{"formula": "aqueous [LaCl(H2O)7]²⁺", "case": "square antiprismatic, singlet", "xc": "ωB97M-V/SMD//B3LYP-D4 with no outer waters", "Wiberg bond order from La to Cl": 0.58, "lowest Wiberg bond order from La to water": 0.24, "highest Wiberg bond order from La to water": 0.27}